First-principles data

GaAl5N5Sb (P3m1, no. 156), biaxially strained by +2.25% in the (0001) plane | r²SCAN+rVV10 | strain perpendicular to the (0001) plane -1.020 %
VNbO5 (P4/nmm, no. 129) | TASK | threshold energy for strong absorption (10 per micrometer) 3.462 eV | reflectivity at 589 nm 15.48 % | real refractive index (589 nm) 2.297 | extinction coefficient k at 589 nm 0.000 | real refractive index (193 nm) 2.134 | extinction coefficient k at 193 nm 1.277
Pb2HgS2Cl2 (C2/m, no. 12) | optB88-vdW | calculated energy gap 2.29 eV
Ni6Ga2Al (C2/m, no. 12) | r2SCAN meta-GGA | volumetric mass density 8.368 g/cm3 | average distance from each atom to its closest neighbor 2.440 angstrom | a 4.419 angstrom | unit-cell parameter b 12.56 angstrom | c lattice constant 4.176 angstrom | angle between the a and c axes of the conventional cell 117.4 °
AuSi4 (Ccce, no. 68) | rSCAN | atomic volume 16.2 Å³ per atom
15R-SiC (R3m), -1.6% uniaxial strain along [1-100] | HSE06 hybrid DFT | calculated energy gap 2.66 eV [measured: unstrained SiC (15R, R3m): band gap = 3.02 eV]
La2Ni4Sb2CN (C2/m, no. 12), -0.75% uniaxial deformation along [010] | r2SCAN meta-GGA | atomic volume 16.6 Å³ per atom
CaAl2Te4 (P-42m, no. 111) | DFT-LDA | average electron effective mass 0.21 m_0